DFT results

SnGe5 in P3m1, pressure: 4.5 GPa
functional: PBEsol
softest optical mode frequency at q = 0 (negative if unstable): 39.16 1/cm

CsVSSe2 in P-1
functional: PBEsol
bulk modulus: 18 GPa